B72Mg35Th in P6/mmm, #191 by r2SCAN, from the elastic constants → longitudinal elastic wave velocity of the polycrystalline aggregate 10.38 km s⁻¹, shear-wave speed in the polycrystal 6.49 km s⁻¹, Debye characteristic temperature from elastic data 972 K
Pd15CuBeBi7 in P1 by r2SCAN, from the elastic constants → longitudinal elastic wave velocity of the polycrystalline aggregate 3.43 km s⁻¹, shear-wave speed in the polycrystal 1.33 km s⁻¹, Debye characteristic temperature from elastic data 170 K
GeS8Sc2Zr2 in C2/m, #12 by r2SCAN, from the elastic constants → longitudinal elastic wave velocity of the polycrystalline aggregate 5.00 km s⁻¹, shear-wave speed in the polycrystal 3.03 km s⁻¹, Debye characteristic temperature from elastic data 341 K